First-principles data

[r2SCAN meta-GGA] Y6Ni16Si7 (space group Fm-3m), interstitial H: E_bind (single H interstitial) = 1.34 eV, volume occupied by a single inserted H atom = -1.0 Å³, M_tot(host cell + one H atom) − M_tot(host cell) = 0.00 μ_B
[GGA-PBEsol] Ge8Pt7Y16 (space group Pm, no. 6), point defect H_i: E_bind (single H interstitial) = 0.94 eV, volume occupied by a single inserted H atom = 0.5 Å³, M_tot(host cell + one H atom) − M_tot(host cell) = 0.00 μ_B
[r²SCAN+rVV10] AsHgSb (space group R3m, no. 160), point defect H_i: E_bind (single H interstitial) = -0.56 eV, volume occupied by a single inserted H atom = -5.8 Å³, M_tot(host cell + one H atom) − M_tot(host cell) = 0.00 μ_B
[r2SCAN meta-GGA] La4N39Ti26 (space group C2/m, no. 12), point defect H_i: E_bind (single H interstitial) = 1.94 eV, volume occupied by a single inserted H atom = -0.6 Å³, M_tot(host cell + one H atom) − M_tot(host cell) = 0.00 μ_B